Calculated properties

r²SCAN predicts that triclinic lithium sodium carbonate (NaLiCO3) [P1] has an electron mass (at 4° from a) of 0.64 m_e and an electron mass (across that direction) of 0.88 m_e.
r²SCAN+U shifted to the HSE06 gap gives NaCrAs2O7 [C2] an onset of direct absorption at 1 per μm of 4.73 eV, a theoretical onset above band gap of 0.16 eV, an onset of direct absorption at 10 per μm of 5.76 eV, a direct absorption at 589 nm of 0.00 per μm and an efficiency of an ideal solar cell 0.5 μm thick by direct absorption of 0.0 %.
r²SCAN predicts that orthorhombic Au2 Cu3 Zn6 [Imm2] has a states at the Fermi level per eV per atom of its element (Cu 3d) of 0.071, a states at the Fermi level per eV per atom of its element (Au 5d) of 0.061 and a states at the Fermi level per eV per atom of its element (Zn 3d) of 0.005.
r²SCAN gives La5Os2O12 [C2/m] a mean Bader basin volume (La) of 18.9 Å³, a mean Bader basin volume (Os) of 11.2 Å³ and a mean Bader basin volume (O) of 14.3 Å³.
r²SCAN gives BaGeF6 [R-3] a r2SCAN gap without the coupling of 7.21 eV.
r²SCAN gives cubic Cu2 P1 [Fm-3m] a states at the Fermi level of 0.38 per eV per atom.
r²SCAN+rVV10 predicts that Na2Pb3UTe6 [C2/m] has a nearest neighbours (U–Te) of 3.06 Å, a nearest neighbours (Pb–Te) of 3.16 Å and a nearest neighbours (Na–Te) of 3.20 Å.
r²SCAN predicts that orthorhombic Ca2 Cu2 Zn1 [Immm] has a resistivity times mean free path along worst axis of 21.1 ×10⁻¹⁶ Ω m².
r²SCAN predicts that NiPt [Pmma] has a sizes of spin moments (with spin-orbit coupling, Ni) of 0.96 μB, a sizes of spin moments (with spin-orbit coupling, Pt) of 0.41 μB and a net spin moment (with spin-orbit coupling) of 1.29 μB per formula unit.
r²SCAN predicts that monoclinic Mg1 Pd1 Zn3 [P21/m] has a volume of 15.7 Å³ per atom.
r²SCAN+U predicts that Bi3Mn2O7 [P21] has a distance to the next valence band of its spin of 0.05 eV.
r²SCAN+rVV10 gives tetragonal Bi2 Mn1 Ra1 [I4/mmm] an electrons per atom (filled shells, Mn 3d) of 5.4, a band centre from the Fermi level (filled shells, Mn 3d) of -3.79 eV, an electrons per atom (filled shells, Bi 6s) of 1.8, a band centre from the Fermi level (filled shells, Bi 6s) of -10.64 eV, an electrons per atom (filled shells, Bi 6p) of 4.2 and a band centre from the Fermi level (filled shells, Bi 6p) of -2.15 eV.
r²SCAN+rVV10 predicts that monoclinic C16H12Cl2F2N2 [P21/c] has a theoretical band gap of 3.13 eV.
r²SCAN gives BaLaIn4 [F-43m] a mean Bader basin volume (Ba) of 27.9 Å³, a mean Bader basin volume (La) of 27.7 Å³ and a mean Bader basin volume (In) of 29.5 Å³.
r²SCAN predicts that orthorhombic Nb1 Ti1 Zn4 [Pmmm] has an energy of formation of -0.16 eV per atom.
r²SCAN+U shifted to the HSE06 gap predicts that monoclinic Fe1 Li4 O6 Pd1 [C2] has a refractive index at long wavelengths of 2.58, an electronic permittivity of 6.65, a refractive index at 589 nm of 2.60, a birefringence at long wavelengths of 0.215, a birefringence at 589 nm of 0.729 and an onset of direct absorption at 1 per μm of 1.44 eV.